SrCa3MgZn3 in Fmmm; r²SCAN; Ca–neighbour distance averaged over the 14 closest atoms 3.488 Å